Computed values

With r2SCAN+rVV10 with HSE06 band edges, we obtain for Fm-3m Xe(110) on P21/c Sr2B2O5(001) a band offset VBM(Xe) − VBM(Sr2B2O5) of -1.88 eV and a band offset CBM(Xe) − CBM(Sr2B2O5) of -1.07 eV. Calculations on P63/mmc WS2(0001) on P63mc ZnO(0001)B, fit 2 with r2SCAN+rVV10 with HSE06 band edges yield a band offset VBM(WS2) − VBM(ZnO) of 0.259 eV and a band offset CBM(WS2) − CBM(ZnO) of -0.759 eV. With r2SCAN+rVV10 with HSE06 band edges, we obtain for orthorhombic Si2N2O(110) on top of tetragonal CuInSe2(101) a band offset VBM(Si2N2O) − VBM(CuInSe2) of -1.99 eV and a band offset CBM(Si2N2O) − CBM(CuInSe2) of 3.92 eV. With r2SCAN+rVV10 with HSE06 band edges, we obtain for rhombohedral Ga2O3(0001) on top of cubic Xe(111) a band offset VBM(Ga2O3) − VBM(Xe) of 0.369 eV and a band offset CBM(Ga2O3) − CBM(Xe) of -1.97 eV. With r2SCAN+rVV10 with HSE06 band edges, we obtain for orthorhombic LiC(011) on top of cubic Si(110), lattice match 4 a band offset VBM(LiC) − VBM(Si) of -3.03 eV and a band offset CBM(LiC) − CBM(Si) of 0.495 eV. With r2SCAN+rVV10 with HSE06 band edges, we obtain for PbFCl-type NdOCl(001) on top of TiO2(100) [P4_2/mnm] (remark: 4f levels left out) a band offset VBM(NdOCl) − VBM(TiO2) of 0.440 eV and a band offset CBM(NdOCl) − CBM(TiO2) of 3.00 eV. With r2SCAN+rVV10 with HSE06 band edges, we obtain for F-43m BP(110) on R-3m B6As(10-11) a band offset VBM(BP) − VBM(B6As) of 1.52 eV and a band offset CBM(BP) − CBM(B6As) of 0.0809 eV. Calculations on tetragonal SrHCl(001) on top of cubic InP(100) with r2SCAN+rVV10 with HSE06 band edges yield a band offset VBM(SrHCl) − VBM(InP) of -1.96 eV and a band offset CBM(SrHCl) − CBM(InP) of 1.70 eV. With r2SCAN+rVV10 with HSE06 band edges, we obtain for monoclinic Y2Si2O7(110) on top of tetragonal BaTiO3(100) a band offset VBM(Y2Si2O7) − VBM(BaTiO3) of -0.882 eV and a band offset CBM(Y2Si2O7) − CBM(BaTiO3) of 2.45 eV. With r2SCAN+rVV10 with HSE06 band edges, we obtain for cubic C(110) on top of cubic LuNiSb(110) a band offset VBM(C) − VBM(LuNiSb) of -1.17 eV and a band offset CBM(C) − CBM(LuNiSb) of 3.79 eV. With r2SCAN+rVV10 with HSE06 band edges, we obtain for cubic PbTe(110) on top of rhombohedral Al2O3(01-12), lattice match 3 a band offset VBM(PbTe) − VBM(Al2O3) of 3.26 eV and a band offset CBM(PbTe) − CBM(Al2O3) of -4.55 eV. With r2SCAN+rVV10 with HSE06 band edges, we obtain for hexagonal BN(0001) on top of cubic PbS(100) a band offset VBM(BN) − VBM(PbS) of -2.28 eV and a band offset CBM(BN) − CBM(PbS) of 2.80 eV.